[ωB97M-V//ωB97X-D3(BJ)] gaseous GaMe2(vinyl), name: dimethyl(vinyl)gallium (remark: the ion is at best metastable): Ga 4p share of the extra electron's orbital in the relaxed anion = 53 %, C 2p share of the extra electron's orbital in the relaxed anion = 13 %, Ga 4s share of the extra electron's orbital in the relaxed anion = 13 %, H 1s share of the extra electron's orbital in the relaxed anion = 6 %, share of the extra electron's orbital in the relaxed anion that lies outside the free atoms' occupied shells = 11 %, root-mean-square radius of the extra electron's orbital in the relaxed anion = 2.4 Å
[ωB97M-V//ωB97X-D3(BJ)] gaseous GaMe2(NSi2H6), name: (disilylamido)dimethylgallium: Ga 4p share of the extra electron's orbital in the relaxed anion = 49 %, Ga 4s share of the extra electron's orbital in the relaxed anion = 18 %, C 2p share of the extra electron's orbital in the relaxed anion = 9 %, H 1s share of the extra electron's orbital in the relaxed anion = 6 %, share of the extra electron's orbital in the relaxed anion that lies outside the free atoms' occupied shells = 8 %, root-mean-square radius of the extra electron's orbital in the relaxed anion = 2.2 Å
[ωB97M-V//ωB97X-D3(BJ)] gaseous GaH2(NEtMe), name: (ethylmethylamido)dihydridogallium (remark: the ion is at best metastable): Ga 4p share of the extra electron's orbital in the relaxed anion = 65 %, Ga 4s share of the extra electron's orbital in the relaxed anion = 12 %, N 2p share of the extra electron's orbital in the relaxed anion = 9 %, H 1s share of the extra electron's orbital in the relaxed anion = 8 %, share of the extra electron's orbital in the relaxed anion that lies outside the free atoms' occupied shells = 5 %, root-mean-square radius of the extra electron's orbital in the relaxed anion = 2.3 Å